| Crystal | System | Theory | Remark | Quadrupole coupling C_Q of ¹⁷O [MHz] |
|---|---|---|---|---|
| InGaZnO4 with an amorphous structure | O atom (bonded to 3 In and 1 Zn; 3.33 Å from the defect) at an O vacancy holding one H (charge +1; as H on metal; the missing O was bonded to 1 In, 2 Ga and 1 Zn; nearest metals Ga at 1.8 Å, Zn at 2.1 Å, In at 2.3 Å, Ga at 2.3 Å and Ga at 3.4 Å) | HSE06 on r2SCAN geometries | such values missed their lab check; a learned potential made the glass | 3.10 |